Calculated properties

| Compound | Symmetry | System | Theory | Remark | Energy measured from that of the P3m1 ordering with an unlike-pair fraction of 0% [meV/atom] |
|---|---|---|---|---|---|
| W₃S₂Se₂Te₂ | P3m1 | P3m1 ordering, 8% unlike pairs | PET-OMAD-S+D3(BJ) (machine-learned potential) | - | -6.792 |
| WMo₃S₄Se₂Te₂ | P3m1 | P3m1 ordering, 4% unlike pairs | DFT (LDA) | doubtful: it includes the strain energy of another functional's geometry | -0.194 |